Simulation summary

- Pt4SiGe3 (Pm): PBE formation energy -0.51 eV/atom
- γ-tungstic oxide, (001) in-plane biaxial strain of +4.5%: PBE distance from oxygen to the furthest atom in its first coordination sphere 2.175 Å, lattice strain perpendicular to the (001) planes -4.760 %